DFT results

## rutile GeO2 [P42/mnm], Cu on Ge's site, charge +1, spin 2, about C2v symmetry, nucleus: Ge with 6 O at 1.82 to 1.98 Å, 2.94 Å from the atom with the most spin, mean of 2 alike
PBEsol on HSE06 geometries results
remark: not a gapped ground state in this method
C_Q(⁷³Ge): 18.4 MHz
Voronoi spin population of the atom: -0.005 electrons